DFT results

Formula, Symmetry, System, Method, Remark, Result
Sn2Si5, P1, "aluminum dopant on a silicon site (site 10 of 10), 1/20 substitution", r²SCAN+SOC, -, electronic DOS in a window of about ±0.4 eV centered on the Fermi energy 0.116 states/eV per atom
YPt6B2, P6/mmm, "neutral vacant boron site, 54 atoms per supercell", DFT-r2SCAN, -, electronic DOS in a window of about ±0.4 eV centered on the Fermi energy 0.320 states/eV per atom
Cu3AsSe4, P-43m, "P substituting for Se, 25% P", DFT (LDA), -, electronic DOS in a window of about ±0.4 eV centered on the Fermi energy 0.455 states/eV per atom
TaMoCo4, C2/m, -, DFT-PBEsol, doubtful: it relaxed to a cell whose proportions differ from the given one's by over 8%, electronic DOS in a window of about ±0.4 eV centered on the Fermi energy 1.459 states/eV per atom; spin polarisation near the Fermi level -10.01 %; largest local magnetic moment (spin contribution) 0.532 μB
Sc3PTe, P-1, -, DFT-r2SCAN, -, electronic DOS in a window of about ±0.4 eV centered on the Fermi energy 0.746 states/eV per atom
LiWF6, Fm-3m, "chlorine dopant on a fluorine site, 1/24 substitution", SOGGA, -, electronic DOS in a window of about ±0.4 eV centered on the Fermi energy 0.972 states/eV per atom
Ga2Al2N3As, P1, "S substituting for As (next to 1 Al and 3 Ga), 1 in 4", DFT-HSE06, -, electronic DOS in a window of about ±0.4 eV centered on the Fermi energy 0.064 states/eV per atom
HfNi6Zn, P-6m2, -, DFT-HSE06, -, electronic DOS in a window of about ±0.4 eV centered on the Fermi energy 0.285 states/eV per atom; spin polarisation near the Fermi level -12.95 %; largest local magnetic moment (spin contribution) 0.396 μB
Ba3Fe2SnO9, P4/mmm, "neutral Ba vacancy (site 2 of 2), 30-atom cell", DFT-PBEsol, -, electronic DOS in a window of about ±0.4 eV centered on the Fermi energy 0.314 states/eV per atom; spin polarisation near the Fermi level -16.40 %; M_tot per cell 14.41 μB; largest local magnetic moment (spin contribution) 2.664 μB
LaMn3Ge2, P6_3/mmc, -, r²SCAN+rVV10, -, electronic DOS in a window of about ±0.4 eV centered on the Fermi energy 0.832 states/eV per atom; spin polarisation near the Fermi level -45.83 %; largest local magnetic moment (spin contribution) 3.758 μB
Zr4V3N7, R3m, "scandium dopant on a zirconium site (site 2 of 4), Sc doping level: 8.33%", HISS, doubtful: the cell isn't fully relaxed, electronic DOS in a window of about ±0.4 eV centered on the Fermi energy 0.140 states/eV per atom
Ti2Ga, I4/mmm, "neutral gallium-on-titanium antisite defect, 27 atoms per supercell", DFT-r2SCAN, -, electronic DOS in a window of about ±0.4 eV centered on the Fermi energy 0.655 states/eV per atom
delta-AuSn, P6_3/mmc, "iron dopant on a gold site, 1/16 substitution", r²SCAN+rVV10, -, electronic DOS in a window of about ±0.4 eV centered on the Fermi energy 0.328 states/eV per atom; spin polarisation near the Fermi level -11.49 %; M_tot per cell 2.478 μB; largest local magnetic moment (spin contribution) 2.793 μB
La2AuGe, P4/mmm, "indium dopant on a gold site, 1/8 substitution", DFT-r2SCAN, -, electronic DOS in a window of about ±0.4 eV centered on the Fermi energy 0.804 states/eV per atom
LaTiMnB2, F222, -, BLYP, -, electronic DOS in a window of about ±0.4 eV centered on the Fermi energy 0.890 states/eV per atom; spin polarisation near the Fermi level -2.48 %; largest local magnetic moment (spin contribution) 1.462 μB
Pt2Si, P31m, "iron dopant on a platinum site (11-fold site), 1/18 substitution", DFT-r2SCAN, -, electronic DOS in a window of about ±0.4 eV centered on the Fermi energy 0.197 states/eV per atom; spin polarisation near the Fermi level -28.50 %; M_tot per cell 2.874 μB; largest local magnetic moment (spin contribution) 2.903 μB
Ca3Cu2Zn2Sb4, P-3m1, "neutral zinc-on-copper antisite defect, 44 atoms per supercell", DFT-HSE06, -, electronic DOS in a window of about ±0.4 eV centered on the Fermi energy 0.173 states/eV per atom
B20 NiSi, -, "cadmium dopant on a silicon site, 1/16 substitution", r²SCAN+SOC, -, electronic DOS in a window of about ±0.4 eV centered on the Fermi energy 0.301 states/eV per atom
Ca2In8Sn, Cmmm, "scandium dopant on a calcium site, 1/6 substitution", optPBE-vdW, -, electronic DOS in a window of about ±0.4 eV centered on the Fermi energy 0.517 states/eV per atom
ZrPd9Sb2, P4/mmm, "neutral zirconium-on-antimony antisite defect, 24 atoms per supercell", DFT-PBEsol, -, electronic DOS in a window of about ±0.4 eV centered on the Fermi energy 0.379 states/eV per atom
Sr3Pd4Bi2Sb2, P-3m1, "lead dopant on a bismuth site, 1/8 substitution", DFT-r2SCAN, -, electronic DOS in a window of about ±0.4 eV centered on the Fermi energy 0.325 states/eV per atom
TaSnS3Se, P3m1, "neutral vacant sulfur site (site 1 of 3), 24 atoms per supercell", HISS+SOC, -, electronic DOS in a window of about ±0.4 eV centered on the Fermi energy 0.096 states/eV per atom
Fe5Al6, Immm, -, DFT-r2SCAN, -, electronic DOS in a window of about ±0.4 eV centered on the Fermi energy 0.651 states/eV per atom; spin polarisation near the Fermi level -37.38 %; largest local magnetic moment (spin contribution) 2.168 μB
TiV5CrMo, Immm, -, DFT-HSE06, -, electronic DOS in a window of about ±0.4 eV centered on the Fermi energy 1.115 states/eV per atom; TiV5Mo2–TiV5Cr2 mixing energy (I4/mmm endmembers as reference) 11.98 meV per atom
CsCl-type VRu, -, -, HISS, -, electronic DOS in a window of about ±0.4 eV centered on the Fermi energy 1.048 states/eV per atom
V7Ge, Pm-3, "Si substituting for Ge, 1 in 4", DFT-HSE06, -, electronic DOS in a window of about ±0.4 eV centered on the Fermi energy 0.667 states/eV per atom
Zr2Te, C2/m, "neutral vacant zirconium site (next to 5 Te and 8 Zr), 36 atoms per supercell", DFT-r2SCAN, -, electronic DOS in a window of about ±0.4 eV centered on the Fermi energy 0.735 states/eV per atom
TaMo3Se8, Pmm2, -, r²SCAN-L, -, electronic DOS in a window of about ±0.4 eV centered on the Fermi energy 0.314 states/eV per atom
CoRe2O8, P-3, -, rev-vdW-DF2, -, electronic DOS in a window of about ±0.4 eV centered on the Fermi energy 0.320 states/eV per atom; spin polarisation near the Fermi level -99.14 %; largest local magnetic moment (spin contribution) 2.559 μB
LaPt3Al2, Cmcm, -, DFT-r2SCAN, -, electronic DOS in a window of about ±0.4 eV centered on the Fermi energy 0.436 states/eV per atom
La7YCo3, P3, "neutral interstitial oxygen atom, 33 atoms per supercell", DFT-PBEsol, -, electronic DOS in a window of about ±0.4 eV centered on the Fermi energy 1.103 states/eV per atom
CaIr2Zn4, I4/mmm, "neutral vacant iridium site, 28 atoms per supercell", optPBE-vdW, -, electronic DOS in a window of about ±0.4 eV centered on the Fermi energy 0.537 states/eV per atom